Relaxed structures from a DFT study of Ca on Al's site at the threading edge (a-type) dislocation in AlN (P63mc)

They can include metastable forms and reference structures, such as a clean host or a free molecule. Learned potentials proposed many of the starting structures, and made any amorphous part.

The defect in the dipole's cell (Al339CaN340, charge -1), relaxed in r2SCAN:
680
Lattice="26.4386 0 -0.0002 1.6211 26.9622 -0.0001 0 0 9.9566" pbc="T T T"
Al 18.081 19.346 0.005
Al 19.993 22.032 0.018
N 8.985 9.061 1.825
N 22.199 16.213 1.842
N 20.856 19.021 1.771
N 23.56 18.992 1.794
N 24.27 21.944 1.812
N 20.047 21.983 1.83
N 18.908 0.201 1.901
N 22.18 0.168 1.898
N 25.495 0.282 1.897
N 2.373 0.432 1.897
N 15.587 0.378 1.902
N 5.691 0.597 1.9
N 12.272 0.564 1.902
N 8.982 0.664 1.902
N 20.562 2.83 1.896
N 23.801 2.84 1.897
N 0.641 2.946 1.897
N 17.316 2.907 1.899
N 3.954 3.108 1.899
N 14.014 3.081 1.902
N 7.314 3.308 1.903
N 10.663 3.296 1.904
N 19.003 5.523 1.895
N 22.184 5.485 1.893
N 25.374 5.527 1.894
N 15.797 5.64 1.901
N 2.164 5.652 1.899
N 5.459 5.867 1.908
N 12.516 5.857 1.909
N 8.985 6.249 1.936
N 20.658 8.189 1.884
N 23.724 8.186 1.884
N 17.614 8.286 1.886
N 26.779 8.278 1.884
N 3.339 8.466 1.882
N 14.627 8.469 1.884
N 11.756 8.748 1.861
N 6.212 8.754 1.859
N 22.194 10.881 1.873
N 25.181 10.938 1.874
N 19.212 10.954 1.877
N 1.69 11.123 1.877
N 16.273 11.142 1.881
N 4.593 11.374 1.874
N 13.372 11.379 1.876
N 7.488 11.621 1.861
N 10.481 11.621 1.862
N 20.718 13.605 1.863
N 23.675 13.588 1.859
N 17.805 13.813 1.877
N 26.597 13.777 1.869
N 3.063 14.026 1.875
N 14.899 14.045 1.88
N 5.99 14.237 1.873
N 11.975 14.244 1.875
N 8.983 14.311 1.873
N 25.092 16.403 1.854
N 19.313 16.457 1.87
N 1.536 16.684 1.871
N 16.423 16.717 1.88
N 4.477 16.88 1.876
N 13.483 16.897 1.881
N 7.472 16.983 1.878
N 10.489 16.988 1.88
N 26.357 19.335 1.865
N 18.036 19.377 1.885
N 2.875 19.513 1.875
N 15.072 19.545 1.884
N 5.908 19.631 1.881
N 12.043 19.648 1.885
N 8.977 19.678 1.884
N 16.914 22.117 1.901
N 27.416 22.057 1.893
N 4.188 22.215 1.889
N 7.38 22.311 1.89
N 10.557 22.329 1.892
N 13.73 22.263 1.895
N 22.156 24.415 1.904
N 25.554 24.597 1.899
N 2.424 24.733 1.893
N 18.762 24.659 1.905
N 15.466 24.822 1.899
N 5.712 24.884 1.894
N 12.207 24.947 1.898
N 8.967 24.968 1.896
Ca 22.185 20.89 2.248
Al 22.203 17.982 2.414
Al 25.009 18.197 2.442
Al 25.821 21.09 2.434
Al 23.948 23.638 2.445
Al 18.93 2.008 2.476
Al 22.179 1.973 2.475
Al 25.46 2.07 2.477
Al 2.326 2.221 2.477
Al 15.634 2.172 2.479
Al 5.661 2.398 2.478
Al 12.309 2.369 2.479
Al 8.986 2.478 2.478
Al 20.585 4.626 2.478
Al 23.785 4.636 2.478
Al 0.575 4.735 2.48
Al 17.378 4.705 2.48
Al 3.848 4.894 2.483
Al 14.119 4.871 2.483
Al 7.211 5.099 2.502
Al 10.771 5.087 2.504
Al 19.105 7.319 2.482
Al 22.19 7.28 2.48
Al 25.28 7.322 2.481
Al 1.91 7.442 2.485
Al 16.052 7.435 2.486
Al 4.906 7.631 2.487
Al 13.063 7.624 2.488
Al 7.728 7.935 2.496
Al 10.238 7.929 2.495
Al 20.684 9.982 2.479
Al 23.703 9.977 2.478
Al 17.688 10.083 2.482
Al 26.707 10.073 2.479
Al 3.223 10.264 2.48
Al 14.744 10.27 2.482
Al 6.121 10.529 2.477
Al 11.846 10.526 2.478
Al 8.984 10.76 2.477
Al 19.213 12.742 2.477
Al 22.194 12.664 2.471
Al 25.181 12.724 2.473
Al 1.678 12.919 2.475
Al 16.288 12.942 2.479
Al 4.586 13.163 2.477
Al 13.379 13.17 2.48
Al 7.502 13.372 2.481
Al 10.464 13.373 2.482
Al 20.705 15.378 2.467
Al 23.688 15.359 2.461
Al 17.806 15.608 2.478
Al 26.6 15.568 2.468
Al 3.058 15.822 2.474
Al 14.905 15.842 2.48
Al 5.997 16.013 2.479
Al 11.965 16.02 2.482
Al 8.981 16.082 2.481
Al 19.404 18.257 2.466
Al 1.441 18.483 2.467
Al 16.511 18.516 2.48
Al 4.417 18.666 2.475
Al 13.534 18.683 2.481
Al 7.451 18.765 2.478
Al 10.503 18.77 2.48
Al 18.487 21.137 2.466
Al 2.62 21.287 2.465
Al 15.285 21.324 2.476
Al 5.806 21.414 2.472
Al 12.126 21.433 2.476
Al 8.971 21.463 2.475
Al 20.379 23.693 2.461
Al 27.243 23.834 2.461
Al 17.074 23.903 2.472
Al 4.099 23.998 2.47
Al 7.355 24.099 2.474
Al 10.581 24.119 2.476
Al 13.809 24.052 2.475
Al 22.162 26.256 2.466
Al 18.832 26.439 2.48
Al 25.486 26.37 2.475
Al 2.364 26.517 2.473
Al 15.516 26.618 2.476
Al 5.681 26.675 2.474
Al 12.23 26.747 2.476
Al 8.967 26.767 2.475
N 7.697 7.843 4.347
N 10.27 7.838 4.348
N 8.985 10.73 4.334
N 20.693 15.349 4.343
N 23.696 15.329 4.336
N 22.19 17.925 4.291
N 25.004 18.174 4.328
N 18.925 2.032 4.388
N 22.182 1.996 4.386
N 25.459 2.091 4.386
N 2.328 2.25 4.388
N 15.633 2.192 4.39
N 5.666 2.426 4.393
N 12.304 2.393 4.394
N 8.986 2.501 4.394
N 20.586 4.639 4.382
N 17.38 4.719 4.385
N 23.786 4.651 4.382
N 0.572 4.751 4.384
N 3.844 4.915 4.389
N 14.123 4.889 4.391
N 7.226 5.131 4.397
N 10.754 5.12 4.397
N 19.109 7.316 4.374
N 22.19 7.28 4.374
N 25.276 7.321 4.373
N 1.896 7.434 4.372
N 16.065 7.424 4.374
N 4.875 7.606 4.366
N 13.095 7.597 4.368
N 20.68 9.97 4.367
N 23.705 9.966 4.366
N 17.682 10.066 4.37
N 26.714 10.058 4.366
N 3.229 10.243 4.367
N 14.739 10.249 4.371
N 6.126 10.499 4.358
N 11.842 10.496 4.36
N 22.192 12.645 4.356
N 19.199 12.721 4.362
N 25.193 12.703 4.357
N 1.693 12.898 4.364
N 16.276 12.923 4.37
N 4.602 13.14 4.364
N 13.366 13.147 4.368
N 7.511 13.352 4.356
N 10.457 13.352 4.357
N 26.609 15.549 4.355
N 17.804 15.597 4.367
N 3.071 15.8 4.364
N 14.897 15.821 4.371
N 6.006 15.997 4.365
N 11.959 16.004 4.368
N 8.983 16.07 4.365
N 19.436 18.261 4.363
N 1.436 18.463 4.36
N 16.526 18.5 4.373
N 4.416 18.658 4.37
N 13.539 18.675 4.376
N 7.453 18.761 4.372
N 10.504 18.766 4.374
N 18.552 21.14 4.399
N 25.765 21.078 4.392
N 2.601 21.295 4.382
N 15.309 21.329 4.389
N 5.802 21.423 4.38
N 12.133 21.439 4.383
N 8.973 21.471 4.381
N 23.861 23.649 4.387
N 20.441 23.69 4.389
N 17.084 23.922 4.389
N 27.231 23.859 4.381
N 4.099 24.022 4.383
N 7.357 24.119 4.384
N 10.583 24.135 4.385
N 13.812 24.069 4.387
N 22.158 26.295 4.387
N 18.838 26.448 4.394
N 25.475 26.379 4.391
N 2.365 26.545 4.386
N 15.514 26.641 4.391
N 5.685 26.704 4.387
N 8.97 26.79 4.388
N 12.228 26.769 4.39
N 22.237 20.745 4.804
Al 5.443 5.875 4.943
Al 12.53 5.862 4.944
Al 8.982 6.305 4.865
Al 8.985 9.002 4.947
Al 22.202 16.219 4.934
Al 25.075 16.408 4.949
Al 18.908 0.222 4.963
Al 22.182 0.187 4.962
Al 25.486 0.291 4.964
Al 15.593 0.39 4.966
Al 2.369 0.455 4.964
Al 5.691 0.619 4.963
Al 12.274 0.582 4.964
Al 8.982 0.681 4.963
Al 20.564 2.844 4.964
Al 17.317 2.926 4.964
Al 23.802 2.858 4.963
Al 0.636 2.965 4.964
Al 3.951 3.131 4.962
Al 14.018 3.099 4.963
Al 7.313 3.332 4.956
Al 10.664 3.32 4.956
Al 19.009 5.531 4.964
Al 22.185 5.495 4.964
Al 25.37 5.539 4.962
Al 15.809 5.649 4.96
Al 2.151 5.663 4.959
Al 20.66 8.189 4.967
Al 23.723 8.187 4.966
Al 17.619 8.281 4.968
Al 26.775 8.276 4.966
Al 3.331 8.454 4.967
Al 14.636 8.454 4.969
Al 6.215 8.719 4.96
Al 11.753 8.713 4.96
Al 19.207 10.947 4.968
Al 22.194 10.877 4.966
Al 25.186 10.932 4.965
Al 1.696 11.11 4.966
Al 16.267 11.129 4.969
Al 4.603 11.353 4.965
Al 13.363 11.358 4.968
Al 7.498 11.594 4.965
Al 10.47 11.593 4.966
Al 20.716 13.6 4.964
Al 23.679 13.583 4.96
Al 17.802 13.807 4.967
Al 26.603 13.769 4.961
Al 3.074 14.009 4.964
Al 14.889 14.026 4.969
Al 6.001 14.219 4.967
Al 11.964 14.225 4.97
Al 8.983 14.296 4.968
Al 19.341 16.47 4.96
Al 1.532 16.67 4.961
Al 16.43 16.702 4.971
Al 4.477 16.867 4.967
Al 13.483 16.882 4.973
Al 7.473 16.975 4.969
Al 10.488 16.979 4.971
Al 23.484 19.007 4.958
Al 20.983 19.083 5.031
Al 26.299 19.309 4.954
Al 18.097 19.358 4.97
Al 2.845 19.504 4.967
Al 15.101 19.533 4.976
Al 5.897 19.629 4.969
Al 12.052 19.644 4.973
Al 8.976 19.677 4.97
Al 23.979 21.846 5.016
Al 16.974 22.121 4.972
Al 27.348 22.06 4.956
Al 4.167 22.225 4.964
Al 7.375 22.321 4.967
Al 10.561 22.336 4.968
Al 13.75 22.268 4.969
Al 22.16 24.465 4.955
Al 18.793 24.633 4.97
Al 25.514 24.562 4.96
Al 2.409 24.746 4.962
Al 15.478 24.833 4.967
Al 5.707 24.902 4.964
Al 8.968 24.984 4.965
Al 12.211 24.961 4.966
Al 20.277 21.918 5.079
N 11.756 8.748 6.839
N 6.212 8.754 6.838
N 8.985 9.061 6.803
N 7.488 11.621 6.839
N 10.481 11.622 6.84
N 20.721 13.608 6.841
N 23.676 13.587 6.836
N 26.594 13.781 6.847
N 22.205 16.209 6.794
N 25.08 16.413 6.828
N 19.339 16.485 6.843
N 1.532 16.685 6.849
N 23.552 19.021 6.805
N 26.351 19.328 6.832
N 18.057 19.38 6.848
N 18.909 0.204 6.879
N 22.179 0.165 6.877
N 25.485 0.266 6.876
N 2.37 0.428 6.875
N 15.589 0.374 6.879
N 5.691 0.596 6.878
N 12.273 0.563 6.88
N 8.982 0.663 6.88
N 20.563 2.829 6.874
N 23.8 2.838 6.874
N 0.637 2.941 6.876
N 17.316 2.908 6.878
N 3.953 3.106 6.878
N 14.015 3.08 6.879
N 7.313 3.308 6.882
N 10.664 3.296 6.882
N 19.003 5.522 6.873
N 22.184 5.484 6.871
N 25.374 5.526 6.872
N 15.798 5.641 6.879
N 2.163 5.651 6.878
N 5.458 5.866 6.886
N 12.516 5.857 6.887
N 8.985 6.249 6.914
N 20.658 8.19 6.863
N 23.724 8.185 6.862
N 17.615 8.287 6.864
N 26.778 8.278 6.862
N 3.339 8.466 6.86
N 14.628 8.47 6.863
N 22.194 10.881 6.851
N 25.181 10.938 6.852
N 19.213 10.957 6.855
N 1.689 11.124 6.856
N 16.275 11.146 6.86
N 4.592 11.374 6.852
N 13.373 11.38 6.855
N 17.812 13.824 6.856
N 3.062 14.027 6.853
N 14.901 14.047 6.858
N 5.99 14.237 6.851
N 11.976 14.244 6.854
N 8.984 14.311 6.851
N 16.432 16.721 6.859
N 4.474 16.881 6.854
N 13.487 16.897 6.859
N 7.472 16.984 6.856
N 10.491 16.988 6.858
N 20.945 19.136 6.884
N 2.87 19.514 6.853
N 15.084 19.544 6.863
N 5.906 19.631 6.859
N 12.047 19.648 6.864
N 8.977 19.678 6.862
N 24.068 21.825 6.904
N 20.147 21.938 6.912
N 16.931 22.117 6.872
N 27.385 22.053 6.858
N 4.18 22.214 6.866
N 7.379 22.311 6.868
N 10.558 22.328 6.87
N 13.735 22.262 6.871
N 22.15 24.438 6.878
N 25.517 24.543 6.872
N 18.776 24.641 6.879
N 2.415 24.725 6.872
N 15.471 24.819 6.878
N 5.71 24.882 6.872
N 12.208 24.946 6.876
N 8.967 24.968 6.874
Al 22.496 20.566 7.3
Al 22.194 12.663 7.45
Al 20.712 15.379 7.444
Al 23.687 15.353 7.44
Al 26.594 15.572 7.446
Al 22.214 17.931 7.423
Al 25.026 18.192 7.434
Al 19.432 18.288 7.439
Al 1.44 18.482 7.448
Al 18.509 21.141 7.417
Al 25.824 21.066 7.421
Al 2.611 21.287 7.44
Al 15.294 21.326 7.446
Al 5.803 21.414 7.449
Al 23.87 23.621 7.447
Al 20.408 23.678 7.442
Al 27.232 23.827 7.444
Al 17.082 23.901 7.446
Al 4.096 23.997 7.448
Al 22.159 26.263 7.449
Al 25.473 26.342 7.448
Al 18.835 26.43 7.447
Al 18.929 2.009 7.455
Al 22.181 1.971 7.454
Al 25.456 2.061 7.454
Al 2.324 2.218 7.456
Al 15.634 2.17 7.456
Al 5.66 2.398 7.456
Al 12.309 2.368 7.457
Al 8.986 2.477 7.456
Al 20.586 4.626 7.457
Al 23.786 4.635 7.457
Al 0.574 4.732 7.458
Al 17.378 4.705 7.458
Al 3.847 4.893 7.461
Al 14.119 4.871 7.461
Al 7.21 5.099 7.48
Al 10.771 5.087 7.482
Al 19.105 7.319 7.461
Al 22.19 7.28 7.459
Al 25.28 7.321 7.459
Al 1.909 7.441 7.463
Al 16.052 7.435 7.464
Al 4.906 7.631 7.466
Al 13.064 7.625 7.466
Al 7.728 7.936 7.474
Al 10.239 7.929 7.473
Al 20.684 9.982 7.457
Al 23.703 9.977 7.456
Al 17.689 10.085 7.46
Al 26.707 10.073 7.458
Al 3.222 10.265 7.458
Al 14.745 10.272 7.46
Al 6.121 10.529 7.456
Al 11.847 10.526 7.457
Al 8.984 10.76 7.455
Al 19.215 12.744 7.455
Al 25.181 12.723 7.451
Al 1.676 12.921 7.453
Al 16.293 12.948 7.457
Al 4.585 13.163 7.455
Al 13.382 13.172 7.458
Al 7.502 13.373 7.459
Al 10.465 13.374 7.46
Al 17.823 15.625 7.452
Al 3.055 15.822 7.453
Al 14.911 15.844 7.458
Al 5.996 16.013 7.457
Al 11.968 16.02 7.46
Al 8.982 16.082 7.459
Al 16.528 18.52 7.457
Al 4.415 18.667 7.453
Al 13.54 18.684 7.458
Al 7.451 18.765 7.456
Al 10.505 18.77 7.457
Al 12.128 21.433 7.453
Al 8.971 21.463 7.453
Al 7.354 24.099 7.452
Al 10.581 24.118 7.453
Al 13.811 24.051 7.452
Al 2.361 26.511 7.451
Al 15.518 26.616 7.453
Al 5.68 26.674 7.452
Al 12.23 26.746 7.454
Al 8.967 26.766 7.453
N 1.897 7.434 9.35
N 4.875 7.606 9.344
N 13.094 7.598 9.346
N 7.697 7.843 9.326
N 10.27 7.838 9.326
N 20.68 9.968 9.345
N 23.706 9.965 9.344
N 17.681 10.065 9.348
N 26.715 10.056 9.345
N 3.229 10.243 9.345
N 14.738 10.248 9.349
N 6.127 10.499 9.336
N 11.842 10.496 9.338
N 8.985 10.73 9.312
N 22.193 12.641 9.334
N 19.197 12.717 9.34
N 25.196 12.698 9.335
N 1.694 12.897 9.342
N 16.274 12.921 9.347
N 4.602 13.139 9.342
N 13.365 13.147 9.346
N 7.511 13.351 9.334
N 10.457 13.352 9.336
N 20.691 15.34 9.322
N 23.7 15.317 9.316
N 26.61 15.547 9.331
N 17.799 15.591 9.34
N 3.072 15.799 9.342
N 14.894 15.82 9.349
N 6.006 15.997 9.343
N 11.957 16.004 9.346
N 8.982 16.069 9.344
N 22.214 17.862 9.262
N 19.391 18.236 9.308
N 25.027 18.164 9.298
N 1.445 18.461 9.338
N 4.42 18.657 9.347
N 22.558 20.64 9.334
N 18.458 21.131 9.348
N 25.842 21.07 9.335
N 18.925 2.034 9.366
N 22.182 1.996 9.365
N 25.46 2.091 9.363
N 15.63 2.2 9.367
N 2.328 2.25 9.365
N 5.666 2.427 9.371
N 12.303 2.396 9.372
N 8.986 2.501 9.372
N 20.587 4.639 9.361
N 17.38 4.72 9.364
N 23.786 4.65 9.36
N 0.572 4.752 9.361
N 3.844 4.915 9.367
N 14.122 4.891 9.368
N 7.226 5.131 9.375
N 10.753 5.12 9.375
N 19.109 7.315 9.353
N 22.19 7.279 9.352
N 25.277 7.32 9.351
N 16.065 7.424 9.352
N 16.515 18.499 9.351
N 13.533 18.673 9.353
N 7.453 18.761 9.35
N 10.502 18.765 9.352
N 2.615 21.297 9.355
N 15.285 21.33 9.362
N 5.805 21.423 9.357
N 12.127 21.439 9.36
N 8.972 21.471 9.358
N 20.401 23.746 9.363
N 23.869 23.673 9.355
N 17.075 23.927 9.37
N 27.236 23.859 9.361
N 4.101 24.023 9.361
N 7.357 24.119 9.362
N 10.581 24.136 9.363
N 13.807 24.071 9.365
N 22.156 26.295 9.372
N 25.478 26.381 9.362
N 2.367 26.547 9.363
N 18.828 26.471 9.365
N 15.511 26.646 9.369
N 5.686 26.705 9.365
N 8.97 26.791 9.366
N 12.227 26.77 9.368
Al 8.983 6.305 9.843
Al 18.907 0.226 9.941
Al 22.184 0.185 9.938
Al 25.486 0.293 9.94
Al 15.586 0.402 9.944
Al 2.37 0.457 9.942
Al 5.691 0.619 9.941
Al 12.271 0.585 9.942
Al 8.982 0.682 9.941
Al 20.565 2.845 9.942
Al 17.316 2.927 9.942
Al 23.802 2.858 9.941
Al 0.637 2.966 9.941
Al 3.951 3.132 9.94
Al 14.016 3.103 9.941
Al 7.313 3.333 9.934
Al 10.663 3.321 9.935
Al 19.009 5.531 9.942
Al 22.185 5.494 9.942
Al 25.37 5.538 9.941
Al 15.809 5.649 9.938
Al 2.151 5.663 9.937
Al 5.443 5.875 9.921
Al 12.53 5.863 9.922
Al 20.66 8.188 9.945
Al 23.723 8.186 9.944
Al 17.619 8.28 9.946
Al 26.775 8.275 9.944
Al 3.331 8.454 9.945
Al 14.635 8.454 9.947
Al 6.215 8.719 9.938
Al 11.753 8.713 9.939
Al 8.985 9.002 9.925
Al 19.206 10.944 9.946
Al 22.194 10.874 9.944
Al 25.187 10.929 9.944
Al 1.697 11.11 9.944
Al 16.266 11.127 9.946
Al 4.603 11.353 9.944
Al 13.362 11.357 9.946
Al 7.498 11.594 9.943
Al 10.47 11.593 9.944
Al 20.713 13.592 9.943
Al 23.682 13.575 9.941
Al 17.799 13.802 9.944
Al 26.604 13.768 9.94
Al 3.074 14.008 9.942
Al 14.888 14.025 9.947
Al 6.001 14.219 9.945
Al 11.963 14.225 9.948
Al 8.983 14.296 9.946
Al 22.205 16.188 9.944
Al 25.077 16.407 9.934
Al 19.332 16.455 9.943
Al 1.532 16.668 9.939
Al 16.427 16.699 9.947
Al 4.477 16.867 9.945
Al 7.472 16.974 9.947
Al 10.488 16.979 9.949
Al 20.959 18.987 9.924
Al 23.497 19.002 9.924
Al 26.31 19.308 9.941
Al 2.851 19.505 9.945
Al 5.899 19.629 9.947
Al 8.976 19.677 9.948
Al 24.088 21.831 9.908
Al 27.372 22.06 9.944
Al 4.173 22.226 9.943
Al 7.376 22.321 9.945
Al 10.558 22.337 9.946
Al 13.736 22.27 9.948
Al 22.163 24.457 9.938
Al 25.517 24.569 9.943
Al 2.412 24.749 9.941
Al 15.469 24.841 9.946
Al 5.708 24.904 9.943
Al 8.967 24.985 9.944
Al 12.208 24.963 9.945
Al 13.481 16.881 9.95
Al 15.091 19.532 9.952
Al 12.048 19.644 9.95
Al 16.919 22.126 9.954
Al 18.765 24.681 9.951
